At the r2SCAN+rVV10 level, BaSrNiMoO6 in F-43m shows a theoretical band gap of 1.93 eV.
At the rVV10 level, a C_{N} center in r-BN (1 in 32) shows a total magnetic moment per cell of 1 μ_B and a highest spin moment of any atom of 0.254 μ_B.
According to HSE06, HfN (10-10) in P63/mmc (5.4 Å film) has an electron work function of 3.97 eV. Experimentally, HfN (Fm-3m) has a work function of 3.7 eV.
According to r2SCAN, a neutral Ca interstitial in CaPdO3 in P6322 (30-atom cell, from the pure elements) has a formation energy E_f of -3.48 eV.
According to PBEsol, the (110) surface of PdCuAl2 in Fm-3m (10.6 Å film) has an electron work function of 4.73 eV.
At the PBEsol level, the (101) surface of Pd4Te in P-421c (7.9 Å film) shows a theoretical band gap of 0.00 eV.
At the HSE06 level, a neutral Ga vacancy (site 2 of 2) in Ga2Al5Sb7 in R3m (42-atom cell, from the pure elements) (remark: doubtful: it includes the strain energy of another functional's geometry) shows a formation energy E_f of 3.16 eV.
According to PET-OMAD-S (machine-learned potential), a Zn_{Be} center in Ag2BeSe4Sn in I-42m (1 in 4) has a substitution energy of 0.18 eV.
At the PBEsol level, a neutral Si vacancy (12-fold site) in Ti2MoC2Si in P3m1 (48-atom cell) shows a mean density of states in a window of roughly ±0.4 eV centred on EF of 0.446 states/eV per atom.
At the HSE03 level, Au3Ni (110) in P4/mmm (10.2 Å film) shows a theoretical band gap of 0.00 eV.
At the PBEsol level, a Ga_{Se}[0] center (site 1 of 2) in As2GaSe3Y6 in C2/m (36-atom cell, from the pure elements) (remark: doubtful: it relaxed to a cell whose proportions differ from the given one's by over 8%) shows a formation energy E_f of 3.01 eV.
At the HSE03 level, Nb substituting for Sc in Sc3Ir2CoSn3 in P-62m (1 in 9) shows a spin polarisation of the electronic states near the Fermi level of 28.44 %.
According to r2SCANh+SOC, tetragonal OPb has a theoretical largest gap near EF of 1.979 eV and a theoretical E_LUMO − E_HOMO of 1.979 eV. In experiments on OPb (P4/nmm), the band gap is 1.96 eV (α, direct).
At the B1WC level, a Se_{Te} center (4-fold site) in CdCsLaTe3 in Cmcm (1 in 18) shows a theoretical largest gap near EF of 2.534 eV and a theoretical E_LUMO − E_HOMO of 2.534 eV.
At the PET-OMat-S (machine-learned potential) level, CoNi2Pt (100) in I4/mmm (3.6 Å film) shows a surface energy σ of 2.18 J/m^2.
According to HSE06, a (10-10)-oriented film of CuPbY (about 8 Å thick, with Ag for the outermost Cu) has an electron work function of 4.50 eV.
At the PET-OMat-S (machine-learned potential) level, S substituting for P (next to 4 In) in In2Al3P5 in I-4m2 (1 in 25) shows a substitution energy of -0.50 eV.
At the BEEF-vdW level, the (101) surface of Sc5Cu4Al in P4/mmm (12.6 Å film) shows a theoretical band gap of 0.00 eV.
According to r2SCAN, Cu4MnSc5 in P4/mmm has a cell length a of 3.225 Å, a c lattice constant of 16.71 Å, a crystal density of 5.103 g/cc, a mean nearest-neighbour (NN) spacing of 2.813 Å and a shortest interatomic distance of 2.793 Å.
According to r2SCAN, the (100) surface of PdAuSn6Sb2 in C2 (17.4 Å film) has a mean nearest-neighbour (NN) spacing of 2.797 Å, a height difference between the highest and lowest nuclei in the film of 15.35 Å and a shortest interatomic distance of 2.725 Å.
At the PBEsol level, the (100) surface of MgNiP in P4/nmm (9.4 Å film) shows a mean density of states in a window of roughly ±0.2 eV centred on EF of 0.592 states/eV per atom.
According to PBEsol, GaGeN2Ti4 in P-6m2 has a ΔHf of -1.35 eV atom⁻¹.
According to SevenNet-l3i5 (machine-learned potential), a V_{Sb}[0] center in La6SbSn in P4/mmm (32-atom cell, from the pure elements) has a formation energy E_f of 2.89 eV.
At the PBEsol level, the (10-10) surface of CoPtF6 in R-3 (7.2 Å film) shows an electron work function of 7.48 eV.
According to PBEsol, a P_{C} center (next to 1 Nb and 3 Ta) in C4NbSiTa2 in P3m1 (1 in 16) has a mean density of states in a window of roughly ±0.4 eV centred on EF of 0.389 states/eV per atom.
According to HISS, ordered Ba0.25Sr0.5Ca0.25MgCoGa2 in I4/mmm (remark: doubtful: it includes the strain energy of another functional's geometry) has a BaSrMg2Co2Ga4–SrCaMg2Co2Ga4 mixing energy (P4/mmm endmembers as reference) of 26.91 meV per atom.
According to PBEsol, Cu5Rh2 in C2/c has an atomic volume of 12.1 A^3/atom.
According to r2SCAN, a V_{Ta}[0] center in Al3Ru6Ta2Ti in P-3m1 (36-atom cell) has a mean radial shift ⟨Δr⟩ of the defect's first neighbours (negative if inward) of -0.053 Å and a maximum atomic displacement in the host lattice of 0.105 Å.
According to SCAN+rVV10, a v_{V}[0] center in PdS2Se4V2 in C2/m (27-atom cell) has a mean density of states in a window of roughly ±0.4 eV centred on EF of 0.269 states/eV per atom.
At the r2SCAN level, Ge4Hf4Ni (110) in C2/m (3.5 Å film) shows an electron work function of 4.50 eV.
At the PBEsol level, a (110)-oriented film of Al4CoIr5 (about 8 Å thick) shows a mean density of states in a window of roughly ±0.2 eV centred on EF of 0.714 states/eV per atom, a spin polarisation of the electronic states near the Fermi level of -23.26 % and a highest spin moment of any atom of 1.953 μ_B.
According to r2SCAN, AgCu3Ni2Sn2 (11-20) in R-3m (8.6 Å film) has a mean nearest-neighbour (NN) spacing of 2.518 Å, a height difference between the highest and lowest nuclei in the film of 7.218 Å and a shortest interatomic distance of 2.461 Å.